{"compound": "rubidium hexafluorobismuthate (RbBiF₆)", "space_group": "R3̄, no. 148", "system": "(112̄0) face, 15.7 Å thick layer", "method": "HISS", "calculated smallest valence-to-conduction band gap at the same k-point [eV]": 6.252}
{"compound": "Mg₂ZrO₄", "space_group": "C2/m, no. 12", "system": "(010) face, 6.6 Å thick layer", "method": "r2SCAN+rVV10", "calculated smallest valence-to-conduction band gap at the same k-point [eV]": 3.587}